Simulation summary

According to DFT-r2SCAN, BaAg6Sn2 (space group P4/mmm) has a spectral position of the reflectivity minimum of 710 nm and a reflectivity at the bottom of the spectral dip of 54 %. According to DFT-r2SCAN, Ti₄InC₂Bi (space group P6̄m2) has a spectral position of the reflectivity minimum of 460 nm and a reflectivity at the bottom of the spectral dip of 41 %.